First-principles data

CuV2O6 (space group P-1); r²SCAN+U; calculated smallest direct gap: 1.59 eV